First-principles data

crystal	space group	method	result
AuP2	Cmmm	r²SCAN	interband ε2 (3 eV) 11; interband ε2 (5 eV) 11
Rb2IrAgH6	P-3m1	HSE06	calculated band gap 4.01 eV
Rb3K2InCl6	#12	r²SCAN+rVV10	energy above hull 39 meV/atom; cohesive energy 3.29 eV/atom; density 2.79 g/cm³
Er2(C2O4)(HPO3)2·4H2O	P-1	r²SCAN	field gradient Vzz (C) 3.90 ×10²¹ V/m²; field gradient's asymmetry (C) 0.33; field gradient Vzz (P) 2.49 ×10²¹ V/m²; field gradient's asymmetry (P) 0.92
Mg2NbIr3	Cmmm	r²SCAN	volume 15.3 Å³/atom
CoO2	#12	HSE06	calculated least direct gap 2.83 eV
Ti2Co2IrPtAl2	P-4m2	r²SCAN	shear modulus 99.0 GPa; Young's modulus 255 GPa; Poisson ratio 0.29; density 9.92 g/cm³; hydrostatic bulk modulus 199 GPa; universal anisotropy index 0.62
spinel Lu2MgS4	-	r²SCAN	electron density of states mass 0.45 m_e; effective density of conduction states at 300 K 7.6e+18 per cm³; distance to the next conduction band 0.40 eV; hole mass 1.1 m_e; hole density of states mass 2.6 m_e; effective density of valence states at 300 K 1e+20 per cm³
AgTcCl5	#2	r²SCAN+rVV10	electron mass within layers 0.98 m_e; electron density of states mass 4.7 m_e; effective density of conduction states at 300 K 2.6e+20 per cm³; distance to the next conduction band of its spin 0.12 eV; hole mass 2.9 m_e; hole mass within layers 2.5 m_e
Rh3AgZn4	P4/mmm	r²SCAN	field gradient Vzz (Ag) 0.61 ×10²¹ V/m²; field gradient's asymmetry (Ag) 0.00; field gradient Vzz (Zn) -1.82 ×10²¹ V/m²; field gradient's asymmetry (Zn) 0.67; quadrupole coupling size (Zn) 5.38 MHz; highest NQR line (Zn) 1.50 MHz
LiMgPdSn-type TiFeCoAl	-	HSE06	calculated band gap 1.45 eV
Np2O2Te	I4/mmm	r²SCAN shifted to the HSE06 gap	calculated onset above band gap 0.17 eV; onset of direct absorption at 10 per μm 2.36 eV; direct absorption at 589 nm 0.00 per μm; efficiency of an ideal solar cell 0.5 μm thick by direct absorption 15.7 %